{"compound": "Mo4W2Nb3", "space_group": "#164", "method": "PBEsol", "C44 [GPa]": 132.3, "polycrystalline Poisson's ratio ν (Hill average)": 0.311, "longitudinal wave speed c_L in a polycrystal [km s⁻¹]": 5.864, "S-wave velocity of the polycrystalline material [km s⁻¹]": 3.070, "Debye temperature derived from elastic moduli [K]": 405.5}
{"compound": "CuGa2PS2", "space_group": "I-4m2", "method": "r²SCAN", "C44 [GPa]": 56.65, "polycrystalline Poisson's ratio ν (Hill average)": 0.282, "longitudinal wave speed c_L in a polycrystal [km s⁻¹]": 5.789, "S-wave velocity of the polycrystalline material [km s⁻¹]": 3.188, "Debye temperature derived from elastic moduli [K]": 395.3}
{"compound": "Hf2TaAu", "space_group": "P4/mmm", "method": "PBEsol", "C44 [GPa]": 83.26}
{"compound": "Mn2ZnAl", "space_group": "P4/mmm", "method": "PET-OMat-S (machine-learned potential)", "C44 [GPa]": 107.1, "polycrystalline Poisson's ratio ν (Hill average)": 0.230, "longitudinal wave speed c_L in a polycrystal [km s⁻¹]": 5.662, "S-wave velocity of the polycrystalline material [km s⁻¹]": 3.353, "Debye temperature derived from elastic moduli [K]": 466.4}